Simulation summary

Cs2TiBr4 (space group I4/mmm) was studied in HSE06, where its computed smallest direct gap equals 2.80 eV.

Within HSE06, Ca2MoNpO6 (space group P21/c) is found to have a computed smallest direct gap of 1.63 eV.